First-principles data

crystal & symmetry & system & theory & remark & result \\
\hline
fluorinated β-Ga2O3(010), with 11.6 F per nm² & - & ligand transfer F* + TiCl4 → Cl* + TiFCl3, which hands Cl to a top Ga atom (originally bonded to 3 F and 2 O), 1.37 nm² cell & r2SCAN+rVV10 & this method missed its lab check on barriers; a higher saddle may lie on the way; a lower path may exist; the saddle may be that of another motion; the surface is metastable, as it has a lower form & activation energy from the adsorbed state 0.53 eV; energy of the transition state relative to the isolated reactants -0.97 eV; reverse barrier from the adsorbed products 0.95 eV; highest overall barrier between any state and a later state, with the desorption step counted 1.33 eV \\
gas-phase reaction TeMeCl → TeMe + Cl & - & - & a collision-limit estimate on PBE0-D3(BJ) & not checked against measurements; spin-orbit coupling is treated only roughly & upper-bound log10 k(p→∞) at 200 °C, with k in s⁻¹ -13.0; upper-bound log10 k(p→∞) at 300 °C, with k in s⁻¹ -8.0; upper-bound log10 k(p→∞) at 400 °C, with k in s⁻¹ -4.4 \\
amorphous InGaZnO$_4$ with a low mass density of 5.24 g cm⁻³ & - & O atom (bonded to 2 Ga and 1 Zn; 2.86 Å from the defect) at an O vacancy holding two H (charge 0; as two H on metals; the missing O was bonded to 2 In and 1 Ga; nearest metals Ga at 1.8 Å, In at 2.3 Å, In at 2.4 Å, Ga at 3.2 Å and Ga at 3.4 Å) & HSE06 on r2SCAN geometries & such values missed their lab check; a learned potential made the glass & ¹⁷O QCC (C_Q) 5.51 MHz \\
an isolated pair of neutral Nb and Te atoms & - & lowest electronic state found, relative to the separate atoms & scalar-relativistic ωB97M-V & not checked against measurements & two-body interaction energy at 2.4 Å separation -3.419 eV \\
bare Mo(110) slab & - & reaction Mo(PhEt)2 → C16H19Mo* + H* (by C-H scission; Mo(PhEt)2 = bis(ethylbenzene)molybdenum) at a full inhibitor layer of butanal (bound by butanal → C4H7O* + ½ H2; 5.9 per nm²), simulation cell cross-section 1.54 nm² & r2SCAN+rVV10 & not checked against measurements & reaction energy from the separated reactants to the adsorbed products 1.60 eV \\
AlN, layered hexagonal, buckling suppressed by constraint, La dopant on 16.7% of cation sites & - & film constrained in plane to the (0001) net of the wurtzite phase, equibiaxial strain -2%, alloy modeled by one Al$_{40}$La$_8$N$_{48}$ SQS & GGA-PBEsol & not checked against measurements & energy relative to the wurtzite film 460.5 meV per formula unit \\
pair of neutral Co and Ta atoms in vacuum & - & head-on impact, CM-frame energies, lowest electronic state obtained & scalar-relativistic MP2 & not checked against measurements; lacks spin-orbit coupling, which matters here & classical turning point at 100 eV 1.033 Å \\
alpha-quartz silicon dioxide & P3$_2$21, #154 & F–P defect pair (F$_\text{i}$–P$_\text{Si}$), charge +1, spin 1/2, about C1 symmetry, nucleus: O with 2 Si at 1.63 to 1.65 Å, 2.18 Å from the atom with the most spin & DD-PBE0 on HSE06 geometries & HSE06, which gave the structure, may spread the hole too far & a$_{iso}$(¹⁷O) -66.7 MHz; ¹⁷O dipolar hyperfine coupling T (A∥ = a$_{iso}$ + 2T) -23.2 MHz; ¹⁷O NQCC -5.01 MHz; Voronoi spin population of the atom 0.128 electrons \\
gas-phase dissociative electron attachment e⁻ + GeH3(NEtMe) → GeH2(NEtMe) + H⁻ & - & - & r2SCAN-D4//ωB97X-D3(BJ) & not checked against measurements & minimum energy thermochemically required for the reaction at 0 K 2.49 eV \\
gas-phase electron-impact dissociative ionization CF$_3$NO + e⁻ → CF$_3$N⁺ (rearranged) + O + 2e⁻ & - & parent molecule: trifluoronitrosomethane & r2SCAN-D4//ωB97X-D3(BJ) & - & minimum energy thermochemically required for the reaction at 0 K 15.90 eV \\
fragmentation of SiH$_2$OCH(CH$_2$N(CH$_3$)$_2$)(CH$_3$) adsorbed on Cu(111) into the surface species SiH$_2$ and 1-(dimethylamino)propan-2-olate & - & dmap: 1-dimethylamino-2-propoxide & harmonic transition-state theory on rev-vdW-DF2 & this method missed its lab check on barriers & log10 of the forward rate coefficient in s⁻¹ at 200 °C 1.1; log10 of the forward rate coefficient in s⁻¹ at 300 °C 3.1; log10 of the forward rate coefficient in s⁻¹ at 400 °C 4.5; log10(k$_{rev}$/s⁻¹) at 300 °C, per site at unit coverages 9.0 \\
rutile TiO$_2$ & - & (100) film strained 25% of the way to the lattice of SnO2, space group Pnn2, the ideal rutile cell's axes & GGA-PBEsol & not checked against measurements; functionals disagree on how polar it is; the cell is polar, so this may be a frozen ferroelectric's response; undoped rutile TiO2 comes out much too soft & polarization P from ionic displacements and formal charges 24.5 μC cm⁻² \\